Computed values

crystal	symmetry	functional	result
Am2ZrTiO6	I4/m	r2SCAN+U	λ at the reflectance dip 400 nm; R_min at the reflectivity dip 13 %
Li2TlBr3	P-4m2	r2SCAN+rVV10	energy above the hull (EAH) 24 meV atom⁻¹; cohesive energy of the solid 3.12 eV per atom; ρ 4.77 g cm⁻³; formation enthalpy with spin-orbit coupling -1.419 eV per atom
PbCdInCl5	C2/c, #15	r2SCAN+rVV10	average Pb Bader charge 1.35 e; average Cd Bader charge 1.18 e; average In Bader charge 0.82 e; average Cl Bader charge -0.67 e
Y5Mg4Ag	P4/mmm, #123	r2SCAN meta-GGA	ΔEf -0.15 eV per atom
Ca2Ga3Al5	Ibam	r2SCAN meta-GGA	DOS at the Fermi level 0.22 per eV per atom
Sr2Zn5Ge3	P4mm, #99	r2SCAN meta-GGA	strontium 4d density of states at the Fermi energy per eV per strontium atom 0.28; zinc 3d density of states at the Fermi energy per eV per zinc atom 0.010; germanium 4s density of states at the Fermi energy per eV per germanium atom 0.018; germanium 4p density of states at the Fermi energy per eV per germanium atom 0.35
Y3Pd3Al2	P63/mcm, #193	r2SCAN meta-GGA	unscreened Drude plasma energy 3.23 eV; lowest unscreened intraband plasma energy over electric-field directions 2.48 eV; energy of the lowest plasmon mode 13.40 eV; plasmonic FOM (−Re ε/Im ε) at 633 nm 0.23; solar energy absorption of an opaque layer 42 %; daylight transmission at 10 nm thickness 31 %
HfIrSn	P-62m, #189	r2SCAN meta-GGA	ε2 at 0.5 eV excluding the intraband (Drude) term 1.1; ε2 at 0.75 eV excluding the intraband (Drude) term 6.7; ε2 at 1 eV excluding the intraband (Drude) term 14; ε2 at 1.25 eV excluding the intraband (Drude) term 13; ε2 at 1.5 eV excluding the intraband (Drude) term 20; ε2 at 2 eV excluding the intraband (Drude) term 18